the reaction MoH2* → MoH* + H* on Mo(111)
functional: rev-vdW-DF2
breaking Mo-H bond distance at the TS: 3.12 Å
modulus of the imaginary harmonic frequency of the transition structure on a rigid slab: 133 cm-1
net Bader charge of the adsorbate at the transition state: -0.73 e
E_ZPE(TS) − E_ZPE(IS): -0.06 eV

reaction MoH2Cp2* → MoHCp2* + H* on Si-terminated tetragonal MoSi2(112) precovered with 15.7 Si per nm², 1.65 nm² cell
functional: rev-vdW-DF2
remark: the barrier may be far too high, as the path may not begin at the reactant's lowest pose; the search may have missed a lower arrangement of the layer; the layer is metastable
breaking Mo-H bond distance at the TS: 2.02 Å
modulus of the imaginary harmonic frequency of the transition structure on a rigid slab: 187 cm-1
net Bader charge of the adsorbate at the transition state: -0.19 e
E_ZPE(TS) − E_ZPE(IS): -0.10 eV

reaction MoH2Cp2* → MoHCp2* + H* on Si-terminated Mo3Si(110)
functional: rev-vdW-DF2
breaking Mo-H bond distance at the TS: 2.53 Å
modulus of the imaginary harmonic frequency of the transition structure on a rigid slab: 359 cm-1
net Bader charge of the adsorbate at the transition state: -0.68 e
E_ZPE(TS) − E_ZPE(IS): -0.02 eV